Y4Ni2Si3Ge (Cm) | r2SCAN (remark: doubtful: it includes the strain energy of another functional's geometry) | mixing enthalpy with respect to C2/m Y2NiSi2 and C2/m Y2NiGe2 -2.147 meV atom⁻¹